Calculated properties

Formula	Space group	System	Theory	Remark	Result
Au6CuAl2	Fmmm	(010) surface, 11.2 Å film	HSEsol	doubtful: it includes the strain energy of another functional's geometry	surface energy 0.9 J/m2
MgAl2O4	Cmcm	P_O center (next to 2 Al and 2 Mg), 1 out of 40	MACE-MPA-0 (machine-learned potential)	-	substitution energy 9.7 eV
La6GaSn2	-	(10-10) thin film, roughly 7 angstroms thick, using the ordered phase's crystallographic axes, outermost lanthanum atoms replaced by scandium	PBEsol+SOC	-	work function 3.3 eV
Rb2KNbO4	I-42m	neutral K-on-Rb antisite, 40-atom cell, from the pure elements	SG4	doubtful: it includes the strain energy of another functional's geometry	formation energy -0.1 eV
Hf5Ge3	P63/mcm	-	optPBE-vdW	-	density of states within about 0.4 eV of the Fermi level 0.534 states/eV per atom
InGa3PAs3(11-20)	R3m	6.1 Å thin film	AM05	-	electron affinity 4.6 eV
Pt3Sn2(110)	Pnma	8.9 Å thin film	PBEsol	-	surface energy 1.3 J/m2
MoMnFeAl	P4mm	-	LDA	-	density of states within about 0.4 eV of the Fermi level 0.648 states/eV per atom
CsLaTe2(11-20)	R-3m	4.7 Å thin film	HSE06	-	electron affinity 2.2 eV
ScSi	Pnma	(001) surface, 5.3 Å film	PBEsol	-	surface energy 1.9 J/m2
PdSeI2	P21/m	-	PBEsol+DMFT	-	calculated band gap 0.0 eV
Ag2Cu2In(10-11)	R-3m	7.5 Å thin film	r2SCAN	-	work function 4.1 eV
Mg3HfTi2N6	C2/m	neutral N_i center, 48-site supercell	LDA	-	calculated gap between filled and empty levels 0.000 eV
Mg4Zn3CdS8	P1	-	PET-OMat-S (machine-learned potential)	-	bulk modulus 59 GPa
Ru2B3	P63/mmc	Ni_Ru center, 1 out of 16	HSE06	-	substitution energy 1.9 eV
IrNiCu2Ag3	Cm	-	HSE06	-	density of states within about 0.4 eV of the Fermi level 0.416 states/eV per atom; energy of mixing from IrNiCu5 and IrNiAg5 in the Cm structure 54.41 meV/atom